Crystal & Symmetry & System & Theory & Remark & Result \\
\hline
VB$_4$ & C2/m & - & PBEsol & doubtful: it relaxed to a cell whose proportions differ from the given one's by over 8% & DOS near E$_F$ (about ±0.4 eV) 0.309 states/eV per atom \\
LaZnGa & Imm2 & - & N12 & - & DOS near E$_F$ (about ±0.4 eV) 0.631 states/eV per atom \\
Sn$_2$Te$_2$Se & C2/m & - & r2SCAN+rVV10 & - & DOS near E$_F$ (about ±0.4 eV) 0.431 states/eV per atom \\
BaLaZn$_2$In$_2$ & P$\bar{3}$m1 & - & r2SCAN & - & DOS near E$_F$ (about ±0.4 eV) 0.420 states/eV per atom; maximum zone-centre phonon frequency ω$_{max}$ of the modelled cell 160.9 cm-1 \\
ZrTaSi & P4/nmm & - & r2SCAN & - & DOS near E$_F$ (about ±0.4 eV) 0.383 states/eV per atom \\
V2TiWS8 & Pmm2 & - & r2SCAN+D3(BJ) & - & DOS near E$_F$ (about ±0.4 eV) 0.346 states/eV per atom; degree of spin polarisation around E$_F$ 26.54 %; maximum local spin moment 0.875 μB \\
ZnHfBi & P4/nmm & - & r2SCAN & - & DOS near E$_F$ (about ±0.4 eV) 0.411 states/eV per atom \\
FeCo$_2$AlC & P4/mmm & - & r2SCAN & - & DOS near E$_F$ (about ±0.4 eV) 0.560 states/eV per atom; degree of spin polarisation around E$_F$ -33.89 %; maximum local spin moment 2.113 μB \\
Cd3Zn2Sn & P4/mmm & - & HISS & - & DOS near E$_F$ (about ±0.4 eV) 0.292 states/eV per atom \\
1T-vanadium(IV) selenide & - & - & HSEsol & - & DOS near E$_F$ (about ±0.4 eV) 0.367 states/eV per atom; degree of spin polarisation around E$_F$ 80.78 %; maximum local spin moment 1.308 μB \\
Mn$_6$Ga$_2$SnSi$_3$ & Cmmm & - & r2SCAN & doubtful: it relaxed to a cell whose proportions differ from the given one's by over 8% & DOS near E$_F$ (about ±0.4 eV) 0.542 states/eV per atom; degree of spin polarisation around E$_F$ 4.00 %; arithmetic mean of the Voigt and Reuss shear moduli 50.31 GPa; aggregate Young's modulus Y (VRH) 120.8 GPa; maximum zone-centre phonon frequency ω$_{max}$ of the modelled cell 334.2 cm-1; maximum local spin moment 3.084 μB \\
Zr$_6$CN$_5$ & R32 & cell parameters taken from Nb$_6$CN$_5$ & r2SCAN & - & DOS near E$_F$ (about ±0.4 eV) 0.499 states/eV per atom \\